Q: What does rMS-RPBEl give for a neutral Rh-site vacancy in tetragonal In<sub>5</sub>RhSc (space group P4/mmm) (periodic cell with 28 atoms)?
A: The density of states within about 0.4 eV of the Fermi level is 0.387 states/eV per atom.

Task: estimate the r2SCAN+SOC result for a (001)-oriented monoclinic Ta<sub>2</sub>Hf<sub>2</sub>C<sub>3</sub> surface (space group C2/m) (d<sub>slab</sub> = 5.3 Å).
Answer: surface energy 2.6 J/m²

Q: What does SevenNet-l3i5+D3(BJ) (machine-learned potential) give for tetragonal CuSr<sub>2</sub>Sb (space group I4/mmm)?
A: The shear modulus (Hill average) is 13.98 GPa, the Young's modulus (Hill average) is 37.63 GPa, the elastic constant C11 is 60.91 GPa, the elastic constant C12 is 27.76 GPa, the elastic constant C13 is 33.47 GPa and the elastic constant C33 is 55.15 GPa.

Q: What does BEEF-vdW give for a neutral Ta-site vacancy (site 1 of 2) in orthorhombic ordered Ta<sub>0.6</sub>Nb<sub>0.4</sub>C (space group Immm) (50 atoms per supercell, pure elements as reference) (remark: doubtful: it includes the strain energy of another functional's geometry)?
A: The formation energy is 3.8 eV.

Q: What does HSE06 give for a (110)-oriented tetragonal NiZrHf<sub>2</sub> surface (space group P4/mmm) (d<sub>slab</sub> = 8.9 Å)?
A: The calculated band gap is 0.0 eV.

Q: What does HSE06 give for Ru replacing W in tetragonal WO<sub>3</sub> (space group P4/ncc) (substituted fraction x = 1/8) (remark: doubtful)?
A: The calculated widest gap near the Fermi level is 0.830 eV.
Experiment gives undoped WO3 (P21/c) a band gap of 2.75 eV.

Q: What does r2SCANh give for monoclinic TiBaO<sub>3</sub> (space group Pm)?
A: The calculated widest gap near the Fermi level is 3.095 eV and the calculated gap between filled and empty levels is 3.095 eV.
In experiments on TiBaO3 (tetragonal perovskite), the band gap is 3.2 eV (approximate value).

Task: estimate the r2SCAN+SOC result for La2Rh4Ge3Si (space group P-4m2).
Answer: density of states within about 0.4 eV of the Fermi level 0.570 states/eV per atom

Task: estimate the r²SCAN result for Hf replacing Li in ferroelectric NbLiO<sub>3</sub> (space group R3c) (substituted fraction x = 1/8).
Answer: lattice constant a 5.195 Å, lattice constant c 14.00 Å, mean distance from the doped site to its 6 nearest neighbours 2.094 Å and change in volume per atom 3.081 %

Task: estimate the r²SCAN result for a neutral Ag self-interstitial in rhombohedral AgY<sub>3</sub>Ca<sub>3</sub>S<sub>8</sub> (space group R-3m) (periodic cell with 30 atoms).
Answer: largest shift of a host atom 0.311 Å

Task: estimate the PBEsol result for Pb replacing Si in cubic FeSi (space group Pm-3m) (substituted fraction x = 1/16) (remark: doubtful: the average over energy may be far from the value at the Fermi level itself, and can even change the other way).
Answer: density of states within about 0.4 eV of the Fermi level 0.553 states/eV per atom

Task: estimate the r²SCAN result for triclinic ordered Mg<sub>0.25</sub>Zn<sub>0.5</sub>Cd<sub>0.25</sub>S<sub>0.25</sub>Se<sub>0.25</sub>Te<sub>0.5</sub> (space group P1).
Answer: hole mass (harmonic mean over directions) 0.394 m_e and energy of mixing from Zn2Cd2SSeTe2 and Mg2Zn2SSeTe2 in the P-4 structure -0.580 meV/atom